Crystal & Space group & Functional & Remark & Energy of mixing from La3Ni2N3P2 and La3Ni2N3Sb2 in the I4/mmm structure [meV/atom] \\
\hline
La$_{3}$Ni$_{2}$N$_{3}$SbP & Cmcm & vdW-DF2 & doubtful: it includes the strain energy of another functional's geometry & 12.91 \\